At the r2SCAN level, zincblende Si0.5Ge0.5 (-0.5% uniaxial strain parallel to [110]) shows a theoretical smallest valence-to-conduction band gap at the same k-point of 2.133 eV.